the reaction WO2Cl2* → WO2Cl* + Cl* on Si-terminated tetragonal WSi2(112) precovered with 4.8 CH3 per nm², 1.24 nm² cell / rev-vdW-DF2 (remark: the barrier may be far too high, as the path may not begin at the reactant's lowest pose; the saddle has no imaginary mode on a rigid slab; the surface itself rearranges; the layer rearranges into a higher form than its reference, and a lower one may exist) / d_TS(W-Cl), breaking bond 4.34 angstrom / total net Bader charge of the adsorbed species in the TS geometry -1.56 e / ZPE correction to the forward barrier -0.01 eV
hydroxylated α-Al2O3(0001), with 15.3 bridging OH per nm², reaction O-H* + O-Hf(NEtMe)3* → (O)2Hf(NEtMe)2* + HNEtMe (later ligand exchange; following O-H* + Hf(NEtMe)4 → O-Hf(NEtMe)3* + HNEtMe; the grafted Hf is bonded to one O and two OH of the surface), 1.37 nm² cell / HSE06-D3(BJ)//r2SCAN+rVV10 (remark: r2SCAN+rVV10 missed its lab check on barriers; the path ends above the lowest product, and the step's own rise may be far lower) / overall barrier height, largest energy difference between any state and a later, higher one, counting desorption 0.95 eV
amorphous Ga-Zn oxide (Ga:Zn = 1:2), Zn atom (bonded to 4 O; to 5 O without the defect; 2.71 Å from the defect) at an O vacancy holding one H (charge -1; as H on metal; the missing O was bonded to 4 Zn; nearest metals Zn at 1.7 Å, Zn at 2.0 Å, Zn at 2.3 Å, Zn at 2.7 Å and Zn at 3.3 Å) / r2SCAN (remark: not checked against measurements; a learned potential made the glass; it may ionize in a larger cell; metals trap two of the electrons, and in HSE06 such forms are almost never as stable as charge +1; includes a lasting rearrangement of the glass; without the cell's charged background, about 0.2 eV higher per unit of positive charge; with the core hole its sign may differ) / initial-state chemical shift of the Zn 1s binding energy from its mean in the defect-free film -0.09 eV / Zn 1s binding energy shift in the initial-state approximation, relative to the same atom without the defect 0.15 eV
bare Pt(111), O atom (in OH; bonded to H, and to 2 Pt of the surface; donating an H bond to O) of reacted H2O2 (split into 2 × OH (on Pt)), coverage 0.94 per nm² / r2SCAN+rVV10 (remark: other products may be lower) / r(O-H) 1.03 angstrom / bond length between adsorbate O and surface Pt 2.07 angstrom / H···O distance of the donated hydrogen bond 1.51 angstrom / vertical offset Δz from the highest non-H atom of the pre-adsorption surface 1.6 angstrom
magnesium-doped wurtzite ZnS (33.3% of cation sites), cell relaxed to zero stress, single Zn₃₂Mg₁₆S₄₈ SQS, all units switched together via the layered hexagonal phase / r2SCAN+rVV10 / P_sp (half the switching charge along c) 61.1 μC/cm2 / mean anion displacement relative to the cations 1.567 angstrom / effective anion charge averaged over the switching path -1.98 e
α-cristobalite SiO₂(101) surface with 4.9 single silanol groups per nm², band of the Si-O stretch of OH bonded to Si (2 modes per cell) at the reacting site after the step O-MoCl4* + H2O → O-MoCl3(OH)* + HCl (earlier: MoCl5 binds at O-H and loses Cl as HCl), cell area 1.6 nm² / rev-vdW-DF2 (remark: the product may have lower forms) / mean internuclear distance r of the bonds taking part in the stretch 1.644 angstrom
bare Ir(111) slab, Ti atom (bonded to 4 Br, and to 4 Ir of the surface) of intact adsorbed TiBr4, adsorbate coverage of 0.98 per nm² / PBEsol ΔSCF on r2SCAN+rVV10 geometries (remark: its lab check passed, but had no case like this; its calibration, in a metal, may not carry over; less sure for a transition metal in a compound) / BE(Ti 2p3/2) relative to the Fermi edge with single-line experimental calibration 454.96 eV
β-phase Si₃N₄ (0001) surface with areal densities of 6.0 NH₂/nm² and 6.0 NH/nm², band of the rock of NH2 bonded to Si (the lower in wavenumber of 2 such; one mode per cell) at the reacting site after the step Ru(chd)(CO)3 → Ru(chd)(CO)2* + CO (chd = 1,3-cyclohexadiene), cell area 1.5 nm² / r2SCAN+rVV10 (remark: not checked against measurements; the product may have lower forms) / infrared band strength per cell for out-of-plane polarisation 0.7 km/mol
bare Cu(111), one impact of a neutral 25 eV Xe atom, incident along the normal, on a line that passes 0.71 Å from Cu at the top and 1.90 Å from Cu at the top, slab at 0 K, at the moment of the greatest force on the projectile / RPBE on r2SCAN geometries (remark: not checked against measurements; one trajectory, not a mean) / E_pot − E_pot(slab at rest, projectile at ∞) 10.29 eV
cubic tantalum (Im-3m, #229), Zr randomly substituted for Ta, N_defects/N_sites = 12.0/100 / r2SCAN on PBEsol geometries / estimated relative weight of Ta states in the Fermi-level PDOS 91 % / estimated relative weight of Zr states in the Fermi-level PDOS 9 %
ferroelectric LiTaO3 (R3c), Sc on Ta's site / r2SCAN with HSE06 band edges + a polaron self-interaction correction (remark: less sure for a partly filled d or f shell; the host's gap is unsure) / charge-state transition level (−1/−2) referenced to the VBM 1.35 eV / charge-state transition level (−1/−2) under the CBM 4.09 eV
gas-phase ligand exchange ScCp2Cl + AlH3 → ScHCpCl + AlH2Cp / ωB97X-D3(BJ) / Δ_rS(298 K, 1 bar) 40.7 J/(mol K) / zero-point energy difference (products minus reactants) -2.0 kJ/mol
amorphous InGaZnO₄ slab bearing 6.9 OH per square nanometer of surface, band of the O-H stretch of OH bonded to Hf and In (one mode per cell) at the reacting site after the step O-HfCl3* + H2O → O-HfCl2(OH)* + HCl (earlier: HfCl4 binds at O-H and loses Cl as HCl), cell area 1.2 nm² / rev-vdW-DF2 (remark: not checked against measurements; one small patch, and a learned potential made the glass; other bonds also changed, which the equation doesn't show; the product may have lower forms) / infrared band strength per cell for out-of-plane polarisation 36 km/mol
the reaction HCHO* → HCO* + H* on Al-terminated D023-ZrAl3(110) / optB88-vdW//rev-vdW-DF2 (remark: not checked against measurements) / ΔE_r (each adsorbed species calculated separately) 0.40 eV
hydroxylated β-Ga₂O₃(010) surface with 5.8 terminal and 5.8 bridging OH groups per nm², Ga atom (in C2H6GaO3; bonded to O and C, and to 2 O of the surface) of the adsorbed product of the step O-GaMe2* + O3 → O-GaMe(OOOMe)* (earlier: GaMe3 binds at O-H and loses Me as CH4), adsorbate coverage of 0.73 per nm² / r2SCAN on r2SCAN+rVV10 geometries (remark: the product may have lower forms) / ground-state partial charge on Ga from Bader analysis 1.69 e / Bader charge on core-ionised Ga, counting the hole's positive charge 2.04 e / adsorbate Bader electron gain in the core-hole state (overstates charge transfer) 0.32
reaction ZrF₄(g) + SiH₂Cl₂(g) → Zr(SiHCl₂)F₃(g) + HF(g) / PW6B95-D3(BJ)//ωB97X-D3(BJ) (remark: not checked against measurements; the saddle lies below the separated products) / activation enthalpy ΔH‡ at 298 K for the singlet pathway from isolated reactants 195.1 kJ/mol
bare (110)-oriented RuO₂ surface, ordered monolayer of the phosphonic acid C6H7O3P (R-PO(OH)2 → RPO3H* + H*, R = phenyl, H* on a surface anion), packing density 3.4 molecules/nm², 2 per supercell / rev-vdW-DF2 (remark: this kind of calculation missed its lab check; r2SCAN+rVV10's magnetism here may be an artefact; such tilts were far too large; without spin, though the layer may be magnetic) / mean tilt angle θ of the tails relative to the surface normal 38 °
amorphous InZnO_x (In/Zn = 2/1), O atom (bonded to 3 In and 1 Zn; 3.62 Å from the defect) at interstitial H (charge +1; as a hydroxyl; nearest metals In at 2.6 Å, In at 2.7 Å, In at 2.8 Å, In at 2.9 Å and In at 3.0 Å) / r2SCAN (remark: such values missed their lab check; a learned potential made the glass) / ¹⁷O C_Q 3.29 MHz / EFG tensor asymmetry 0.36
tetragonal zirconium silicate (I4₁/amd, #141), La–Y defect pair (La_Zr–Y_Zr), 0 charge state, S = 1, near-C1 symmetry / PBEsol on HSE06 geometries (remark: the defect's images may have set the spin's place) / spin population summed over all La atoms 0.02 electrons / spin population summed over all O atoms 2.02 electrons / spin population summed over all Si atoms -0.02 electrons / spin population summed over all Y atoms 0.00 electrons / spin population summed over all Zr atoms -0.02 electrons
zinc oxide, Ag–vacancy defect pair (Ag_Zn–Vac_Zn), net magnetization 1 μB (q = -2), 0 μB (q = -3) / HISS (remark: the pair isn't bound at some charges; an unsure charge correction; such values missed their lab check) / full width at half maximum of the emission band at 0 K for hole capture at charge -3 0.37 eV
orthorhombic hafnia (Pca2₁, #29), Ti–H defect pair (Ti_Hf–Hᵢ), charge -3, spin 1, about C1 symmetry, nucleus: O with 2 Hf at 1.99 to 2.06 Å and 1 Ti at 2.21 Å, 2.21 Å from the atom with the most spin / HSE06 (remark: the electron may be partly the host's own) / principal component of A(¹⁷O) with the smallest absolute value 0.28 MHz / ¹⁷O A-tensor eigenvalue of intermediate magnitude 1.76 MHz / principal component of A(¹⁷O) with the largest absolute value 2.66 MHz / core correction A_1c to the ¹⁷O Fermi-contact hyperfine coupling 0.27 MHz
an O vacancy with added N near the interface of amorphous SiO2 on amorphous InGaZnO4, 3.3 Å into the amorphous InGaZnO4 from interface 1 / HISS (remark: one site in one model; shallow levels aren't counted; the passivant doesn't stay bonded at the defect; includes a wider rearrangement of the stack; a more oxidized form may be more stable) / stable charge state q at E_F = E_V (amorphous InGaZnO₄) 5 e
aluminum arsenide, substitutional Ti on the Al site (Ti_Al), defect charge of +1 / r2SCAN (remark: such values missed their lab check; one k-point can split like atoms by about 0.3 eV) / As 3d binding-energy shift from the defect-free crystal in the initial-state approximation (average of 4 atoms 2.5 Å from the defect center) 0.46 eV
pre-reaction complex of the gas-phase oxidative addition RhCl(PF₃) + PH₃ → RhH(PH₂)Cl(PF₃), spin triplet / ωB97X-D3(BJ) / r(P–H) of the scissile bond 1.41 angstrom / Mayer bond order of the reaction's scissile P–H bond 0.96 / Rh–P separation for the bond created by the reaction 2.36 angstrom / Rh-P MBO (bond formed on reaction) 0.73 / Rh–H separation for the bond created by the reaction 3.22 angstrom / Rh-H MBO (bond formed on reaction) 0.00
second transition state in the aqueous cleavage of the Ge-O bond of GeH2(GeH3)-OH (a cluster model of germanium) by water, 3 further explicit waters, in pure water, associative path; at this point: Ge-O breaks and 2 H transfers / ωB97M-V/SMD//B3LYP-D4 / Wiberg index of the scissile Ge–O bond to the leaving group 0.28 / intrinsic atomic orbital partial charge on the central germanium atom 0.65 e / partial charge on the leaving oxygen from intrinsic atomic orbital analysis -0.73 e
TiSi (Pnma), K on Ti's site, rich limits set by the pure elements or spontaneous vacancies, ignoring other compounds / r2SCAN (remark: not checked against measurements) / K impurity formation energy in the Ti-rich limit, referenced to bulk K 6.22 eV / K impurity formation energy in the Si-rich limit, referenced to bulk K 4.61 eV
amorphous HfO2 on amorphous In3GaZn2O8, In atom (bonded to 6 O at 2.03 to 2.36 Å; bonded to the added O; 0.9 Å into the amorphous In3GaZn2O8 from the interface) at interstitial O (charge -2; 0.7 Å into the amorphous HfO2 from the interface) in a stack / HSE06 ΔSCF (remark: atoms' shifts narrowly missed their lab check; one small model of the interface; includes a wider rearrangement of the stack) / In 3d binding energy shift relative to the average inside the defect-free amorphous In₃GaZn₂O₈ -0.90 eV
S vacancy near the interface of amorphous HfO₂ on single-layer MoS₂, 1.5 Å into the monolayer MoS2 from interface 2, total charge 0, reaction: the S vacancy + H2 → 2 H on its cations / HSE06+D3(BJ) + transition-state theory with a kT/h prefactor (remark: one path at one site in one model; a lower spin state wasn't relaxed; not checked against measurements) / log10 k_f (k_f in s⁻¹, ZPE-corrected) at 125 °C 6.0 / log10 k_f (k_f in s⁻¹, ZPE-corrected) at 400 °C 9.1 / log10 k_r (s⁻¹, ZPE-corrected, T = 125 °C) -0.3 / log10 k_r (s⁻¹, ZPE-corrected, T = 400 °C) 5.3
the reaction SiH2I2* → SiH2I* + I* on Si-terminated C54-TiSi2(111) precovered with 10.3 CH3 per nm², 1.36 nm² cell / harmonic transition-state theory on r2SCAN+rVV10//rev-vdW-DF2 (remark: the same calculation in rev-vdW-DF2 missed its lab check on clean surfaces' barriers; the layer has a lower arrangement that the search missed; the surface itself rearranges; counts from the reactant's rearranged layer; may include a further rebuilding of the surface; the barrier may be too low, as DFT didn't follow the whole path) / log10 of the reactive sticking probability at 300 °C, assuming no blocking by the layer -14.5
cubic ruthenium aluminide (Pm-3m, #221), vacancy-mediated migration of Nb, Nb substituting for Ru together with an Ru vacancy as the initial state, whose lowest-energy solute-vacancy complex places Nb on an Al site / optB86b-vdW on r2SCAN geometries (remark: not checked against measurements; an upper bound; activation energies built on it missed their lab check) / E_m (3D) 2.68 eV / E_saddle,max (solute hops) − E_min (solute–vacancy pair) 1.82 eV
amorphous indium gallium zinc oxide with an atomic ratio of In:Ga:Zn = 1:3:6, O atom (bonded to 1 Ga and 2 Zn; 2.85 Å from the defect) at interstitial H (charge +1; as a hydroxyl; nearest metals Zn at 2.5 Å, Zn at 2.5 Å, Zn at 2.6 Å, Ga at 3.1 Å and In at 3.6 Å) / r2SCAN (remark: such values missed their lab check; a learned potential made the glass; includes a lasting rearrangement of the glass) / ¹⁷O C_Q 5.07 MHz / EFG tensor asymmetry 0.21
P (Cmce), black-phosphorus-type structure, axes a < c < b, in tension along [010], other stresses relaxed / r2SCAN+rVV10 (remark: this method missed its lab check; in r2SCAN+rVV10 an instability sets in before the peak) / tensile σ_ideal (first true-stress peak) 2.14 GPa / ideal strength to Young's modulus ratio 0.046